r2SCAN+U and HSE06 gives MoCoSr2O6 (space group P-1) a highest polar LO phonon frequency of 763 cm⁻¹.